formula; symmetry; case; theory; result
Co9AgSn2; P-3m1; -; HSE06; "density of states within about 0.4 eV of the Fermi level 0.366 states/eV per atom; spin polarisation near the Fermi level -34.86 %; largest spin moment on one atom 2.143 μB"
HP3-SiS2; -; at 6 GPa; r2SCAN; hole mass (harmonic mean over directions) 1.002 m_e
calcium palladium copper phosphide Ca2PdCuP2; P-6m2, #187; +2% biaxial strain parallel to (0001), zero out-of-plane strain; LDA; theoretical band gap 0.00 eV
intermetallic ErAuAg; I4mm, #107; -; PBEsol; "density 12.88 g/cm³; mean distance to the nearest neighbour 2.957 Å; lattice constant a 3.668 Å; lattice constant c 9.049 Å; mean distance from the Er site to its 10 nearest neighbours 3.008 Å"